{"formula": "tetragonal CoNi8", "sg": "I4/mmm", "xc": "DFT (r2SCAN)", "net magnetic moment μ [μB/atom]": 0.87}